Simulation summary

AgCo$_4$WNb$_2$ [Pmmm, #47], -3% [100] uniaxial strain | r²SCAN | N(E) within ~0.2 eV of E$_F$: 0.861 states/eV per atom | elastic strain energy: 5.921 meV/atom | uniaxial stress σ (positive in tension): -4.456 GPa
RhZrLiGe [F$\bar{4}$3m, #216] | PBEsol | lowest ω$_{opt}$(Γ) (< 0 if imaginary): 178.4 1/cm | average high-frequency dielectric constant: 17.75 | static refractive index n(0) averaged over directions: 4.213 | Δn (n$_e$ − n$_o$): 0.000
n = 2 Ruddlesden–Popper Hf$_2$Ba$_3$S$_7$ | r²SCAN | reciprocal of the direction-averaged inverse hole effective mass: 0.816 m₀
UCd2O5 [C2/c], +3% biaxial strain in the (001) plane | HSE06 | computed energy gap: 3.83 eV
Mn4Se3S [P-43m] | PBEsol (remark: not the ground state; doubtful) | E$_{form}$: -0.22 eV atom⁻¹
C$_{12}$H$_{14}$N$_4$O$_2$ [P2$_1$/c, #14], pressurized to 1.5 GPa | r²SCAN | computed smallest direct gap: 3.426 eV
NbVCN [C2/m, #12], pressurized to 3 GPa | r²SCAN | length of lattice vector a: 10.13 Å | lattice parameter b: 3.040 Å | lattice parameter c: 5.266 Å | mass per unit volume: 7.073 g/cm^3 | mean nearest-neighbour distance: 2.066 Å | minimum distance from Nb to its nearest neighbors: 2.092 Å
Ge$_2$Si$_{11}$C [Imm2, #44], +2.4% biaxial strain in (100), no Poisson relaxation | GFN1-xTB (tight binding) | computed energy gap: 0.21 eV